First-principles data

PdAu6Sn in P-6m2, neutral Au vacancy (site 2 of 2), 24-atom cell
functional: HSE12s
density of electronic states g(E) within roughly 0.4 eV on either side of the Fermi level: 0.257 states/eV per atom

AuPdCa2 in P4/mmm, neutral Au vacancy defect, 32 atoms per supercell
functional: optB88-vdW
density of electronic states g(E) within roughly 0.4 eV on either side of the Fermi level: 0.462 states/eV per atom

AlCo2Si2 in P-3m1, Si-site Ge, site fraction 1/18
functional: DFT (r2SCAN)
density of electronic states g(E) within roughly 0.4 eV on either side of the Fermi level: 0.325 states/eV per atom

CoSbS in P2_1/c
functional: DFT (LDA)
remark: doubtful: the average over energy may be far from the value at the Fermi level itself, and can even change the other way
density of electronic states g(E) within roughly 0.4 eV on either side of the Fermi level: 0.294 states/eV per atom

AlNiHf in P-62m, Ni-site Ag (6-fold site), site fraction 1/9
functional: WC
density of electronic states g(E) within roughly 0.4 eV on either side of the Fermi level: 0.468 states/eV per atom

Pt5SnSb in P4/mmm, Pb substituting for Sb, 1 in 4
functional: hybrid DFT (HSE06)
density of electronic states g(E) within roughly 0.4 eV on either side of the Fermi level: 0.272 states/eV per atom

Rh2NiFe7Ta2 in P2_1, middle one of the dopant pairs
functional: hybrid DFT (HSE06)
density of electronic states g(E) within roughly 0.4 eV on either side of the Fermi level: 0.525 states/eV per atom
spin polarization near the Fermi level: -33.03 %
total spin magnetic moment of the cell: 39.57 μ_B
highest spin magnetic moment among all atomic sites: 2.977 μ_B

VTaC2 in P3, Nb substituting for Ta (site 3 of 3), 1 in 9
functional: TM
density of electronic states g(E) within roughly 0.4 eV on either side of the Fermi level: 0.477 states/eV per atom

Ba4As in Pm-3m
functional: HISS
density of electronic states g(E) within roughly 0.4 eV on either side of the Fermi level: 0.860 states/eV per atom
Voigt–Reuss–Hill shear modulus: 10.57 GPa
Hill Young's modulus E_H: 26.33 GPa
elastic stiffness constant C11: 37.37 GPa
elastic stiffness constant C12: 7.18 GPa
elastic stiffness constant C44: 8.30 GPa

Zn4Cu3La2Mg in P-4m2
functional: OFR2
density of electronic states g(E) within roughly 0.4 eV on either side of the Fermi level: 0.726 states/eV per atom

GaIn6 in C2/m, In-site Si (next to 2 Ga and 10 In), site fraction 1/24
functional: WC
remark: doubtful
density of electronic states g(E) within roughly 0.4 eV on either side of the Fermi level: 0.415 states/eV per atom

WNbTa2Se8 in Pmm2, Se-site P (next to 1 Ta and 2 W), site fraction 1/16
functional: DFT (r2SCAN)
density of electronic states g(E) within roughly 0.4 eV on either side of the Fermi level: 0.509 states/eV per atom

Hf15SrC16 in Im-3m
functional: MS1
density of electronic states g(E) within roughly 0.4 eV on either side of the Fermi level: 0.218 states/eV per atom

AlHf4C2Se in P-6m2, neutral Se vacancy defect, 32 atoms per supercell
functional: DFT (LDA)
density of electronic states g(E) within roughly 0.4 eV on either side of the Fermi level: 0.299 states/eV per atom

Ta4Ti4C7N in I-42m, middle one of the dopant pairs
functional: r2SCAN+SOC
density of electronic states g(E) within roughly 0.4 eV on either side of the Fermi level: 0.294 states/eV per atom

Pt5Mg2Sb in Pbam
functional: AM05
density of electronic states g(E) within roughly 0.4 eV on either side of the Fermi level: 0.368 states/eV per atom